First-principles data

Zn2ZrAg (Amm2), lattice fixed to that of MgZrZn2 by HSE06 -> calculated energy gap 0.00 eV
Ti3In (P4/mmm) by PBEsol+SOC -> calculated energy gap 0.00 eV